compound	symmetry	case	theory	electron affinity (EA) [eV]
ScAlO<sub>3</sub>	P2<sub>1</sub>/m, #11	(010) surface, 6.5 Å thick film	HSE12s	1.49
Ba<sub>2</sub>Se<sub>3</sub>	P-1, #2	(010) surface, 14.7 Å thick film	HSE06	1.63